DFT results

- gas-phase reaction In(SiMe3)3 → In(SiMe3)2 + SiMe3: r2SCAN-D4//PBE0-D3(BJ) (remark: not checked against measurements) bond dissociation energy at 298 K (as an enthalpy) 228.6 kJ mol⁻¹
- gas-phase reaction SiMe3(NHEt) → SiMe3 + NHEt: r2SCAN-D4//PBE0-D3(BJ) (remark: not checked against measurements) bond dissociation energy at 298 K (as an enthalpy) 390.7 kJ mol⁻¹
- gas-phase reaction GeH3Et → GeH2Et + H: ωB97M-V//PBE0-D3(BJ) bond dissociation energy at 298 K (as an enthalpy) 351.9 kJ mol⁻¹, ΔG_rxn at 298 K and 1 bar 316 kJ mol⁻¹, ΔG_rxn at 500 K and 1 bar 292 kJ mol⁻¹, ΔG_rxn at 700 K and 1 bar 266 kJ mol⁻¹
- gas-phase reaction SnF4(PMe3) → SnF4 + PMe3: r2SCAN-D4//PBE0-D3(BJ) (remark: not checked against measurements) bond dissociation energy at 298 K (as an enthalpy) 142.9 kJ mol⁻¹
- gas-phase reaction NiMe2(tmeda) → NiMe(tmeda) + Me, tmeda: tetramethylethylenediamine: CCSD(T)//PBE0-D3(BJ) bond dissociation energy at 298 K (as an enthalpy) 227.8 kJ mol⁻¹
- gas-phase reaction Ir(Me-amd)(CO)2 → Ir(Me-amd)(CO) + CO, Me-amd: N,N'-dimethylacetamidinato: ωB97M(2)//PBE0-D3(BJ) (remark: not checked against measurements) bond dissociation energy at 298 K (as an enthalpy) 280.6 kJ mol⁻¹
- gas-phase reaction InH2Et → InHEt + H: ωB97M-V//PBE0-D3(BJ) (remark: not checked against measurements) bond dissociation energy at 298 K (as an enthalpy) 300.7 kJ mol⁻¹, ΔG_rxn at 298 K and 1 bar 267 kJ mol⁻¹, ΔG_rxn at 500 K and 1 bar 243 kJ mol⁻¹, ΔG_rxn at 700 K and 1 bar 219 kJ mol⁻¹
- gas-phase reaction P(OH)2 → P(OH) + OH: CCSD(T)//PBE0-D3(BJ) (remark: not checked against measurements) bond dissociation energy at 298 K (as an enthalpy) 391.5 kJ mol⁻¹
- gas-phase reaction Zr(CF3)(OMe)3 → Zr(CF3)(OMe)2 + OMe: PBE0-D3(BJ) (remark: not checked against measurements; a species has a lower, rearranged form) bond dissociation energy at 298 K (as an enthalpy) 461.1 kJ mol⁻¹, ΔS_rxn at 298 K and 1 bar 173 J/(mol K)
- gas-phase reaction Mo(OtBu)5 → Mo(OtBu)4 + OtBu: PBE0-D3(BJ) (remark: not checked against measurements; a ground state's spin is unsure) bond dissociation energy at 298 K (as an enthalpy) 264.2 kJ mol⁻¹, ΔS_rxn at 298 K and 1 bar 207 J/(mol K)
- gas-phase reaction SnH3(OMe) → SnH3 + OMe: CCSD(T)//PBE0-D3(BJ) (remark: not checked against measurements) bond dissociation energy at 298 K (as an enthalpy) 325.9 kJ mol⁻¹
- gas-phase reaction TeCl(SMe) → TeCl + SMe: CCSD(T)//PBE0-D3(BJ) (remark: not checked against measurements; spin-orbit coupling is treated only roughly) bond dissociation energy at 298 K (as an enthalpy) 212.8 kJ mol⁻¹
- gas-phase reaction Lu(NEtMe)3 → Lu(NEtMe)2 + NEtMe: ωB97M-V//PBE0-D3(BJ) (remark: not checked against measurements) bond dissociation energy at 298 K (as an enthalpy) 355.6 kJ mol⁻¹, ΔG_rxn at 298 K and 1 bar 291 kJ mol⁻¹, ΔG_rxn at 500 K and 1 bar 247 kJ mol⁻¹, ΔG_rxn at 700 K and 1 bar 203 kJ mol⁻¹
- gas-phase reaction RhCp(cod) → RhCp + cod, cod: 1,5-cyclooctadiene: ωB97M(2)//PBE0-D3(BJ) (remark: not checked against measurements) bond dissociation energy at 298 K (as an enthalpy) 398.8 kJ mol⁻¹
- gas-phase reaction GeCl2(py) → GeCl2 + pyridine, py: pyridine: CCSD(T)//PBE0-D3(BJ) (remark: not checked against measurements) bond dissociation energy at 298 K (as an enthalpy) 95.0 kJ mol⁻¹
- gas-phase reaction YCp2(NH2) → YCp2 + NH2: CCSD(T)//PBE0-D3(BJ) (remark: not checked against measurements; the program warned about an electronic state) bond dissociation energy at 298 K (as an enthalpy) 421.3 kJ mol⁻¹
- gas-phase reaction BH2(SiH3) → BH(SiH3) + H: ωB97M-V//PBE0-D3(BJ) (remark: not checked against measurements) bond dissociation energy at 298 K (as an enthalpy) 425.7 kJ mol⁻¹, ΔG_rxn at 298 K and 1 bar 392 kJ mol⁻¹, ΔG_rxn at 500 K and 1 bar 368 kJ mol⁻¹, ΔG_rxn at 700 K and 1 bar 342 kJ mol⁻¹
- gas-phase reaction MoMe6 → MoMe5 + Me: ωB97M(2)//PBE0-D3(BJ) bond dissociation energy at 298 K (as an enthalpy) 118.9 kJ mol⁻¹
- the gas-phase reaction Zr(CF3)(OMe)3 → Zr(OMe)3 + CF3: PBE0-D3(BJ) (remark: not checked against measurements) bond dissociation energy at 298 K (as an enthalpy) 295.2 kJ mol⁻¹, ΔS_rxn at 298 K and 1 bar 187 J/(mol K)
- the gas-phase reaction Hf(vinyl)(NMe2)3 → Hf(NMe2)3 + vinyl: r2SCAN-D4//PBE0-D3(BJ) (remark: not checked against measurements) bond dissociation energy at 298 K (as an enthalpy) 345.8 kJ mol⁻¹
- gas-phase reaction BiMe2(hmds) → BiMe2 + hmds, hmds: bis(trimethylsilyl)amido: PBE0-D3(BJ) (remark: not checked against measurements) bond dissociation energy at 298 K (as an enthalpy) 244.6 kJ mol⁻¹, ΔS_rxn at 298 K and 1 bar 217 J/(mol K)
- the gas-phase reaction AlH2(OH) → AlH2 + OH: r2SCAN-D4//PBE0-D3(BJ) (remark: not checked against measurements) bond dissociation energy at 298 K (as an enthalpy) 523.3 kJ mol⁻¹
- gas-phase reaction Ti(NMe2)4(CO) → Ti(NMe2)4 + CO: r2SCAN-D4//PBE0-D3(BJ) (remark: not checked against measurements; a ligand is only loosely held) bond dissociation energy at 298 K (as an enthalpy) 10.5 kJ mol⁻¹
- gas-phase reaction SiMe3(NEtMe) → SiMe2(NEtMe) + Me: CCSD(T)//PBE0-D3(BJ) bond dissociation energy at 298 K (as an enthalpy) 375.8 kJ mol⁻¹
- gas-phase reaction NbF5(NCMe) → NbF5 + MeCN, NCMe: acetonitrile: r2SCAN-D4//PBE0-D3(BJ) (remark: not checked against measurements) bond dissociation energy at 298 K (as an enthalpy) 78.9 kJ mol⁻¹
- gas-phase reaction InH2(OEt) → InH(OEt) + H: ωB97M(2)//PBE0-D3(BJ) (remark: not checked against measurements) bond dissociation energy at 298 K (as an enthalpy) 292.7 kJ mol⁻¹
- the gas-phase reaction Pt(vtms)(CO)3 → Pt(CO)3 + SiMe3(vinyl), vtms: vinyltrimethylsilane: PBE0-D3(BJ) (remark: not checked against measurements) bond dissociation energy at 298 K (as an enthalpy) 43.7 kJ mol⁻¹, ΔS_rxn at 298 K and 1 bar 173 J/(mol K)
- gas-phase reaction CoH(CO)4 → CoH(CO)3 + CO: r2SCAN-D4//PBE0-D3(BJ) (remark: this method missed its lab check) bond dissociation energy at 298 K (as an enthalpy) 181.3 kJ mol⁻¹
- the gas-phase reaction BMe2(SiH3) → BMe(SiH3) + Me: ωB97M-V//PBE0-D3(BJ) (remark: not checked against measurements) bond dissociation energy at 298 K (as an enthalpy) 423.2 kJ mol⁻¹, ΔG_rxn at 298 K and 1 bar 378 kJ mol⁻¹, ΔG_rxn at 500 K and 1 bar 346 kJ mol⁻¹, ΔG_rxn at 700 K and 1 bar 314 kJ mol⁻¹
- the gas-phase reaction ScCp2Me → ScCp2 + Me: CCSD(T)//PBE0-D3(BJ) (remark: not checked against measurements) bond dissociation energy at 298 K (as an enthalpy) 268.7 kJ mol⁻¹
- gas-phase reaction In(dmae) → In + dmae, dmae: 2-dimethylaminoethoxo: ωB97M-V//PBE0-D3(BJ) (remark: not checked against measurements; spin-orbit coupling is treated only roughly) bond dissociation energy at 298 K (as an enthalpy) 368.2 kJ mol⁻¹, ΔG_rxn at 298 K and 1 bar 328 kJ mol⁻¹, ΔG_rxn at 500 K and 1 bar 300 kJ mol⁻¹, ΔG_rxn at 700 K and 1 bar 271 kJ mol⁻¹
- gas-phase reaction Ge(NMe2)(OH)3 → Ge(NMe2)(OH)2 + OH: ωB97M-V//PBE0-D3(BJ) (remark: not checked against measurements) bond dissociation energy at 298 K (as an enthalpy) 427.4 kJ mol⁻¹, ΔG_rxn at 298 K and 1 bar 380 kJ mol⁻¹, ΔG_rxn at 500 K and 1 bar 348 kJ mol⁻¹, ΔG_rxn at 700 K and 1 bar 316 kJ mol⁻¹